When monoclinic K₂TiOs₃O₁₂ [C2] is calculated with r2SCAN, the SOC-corrected cohesive energy is 5.19 eV/atom.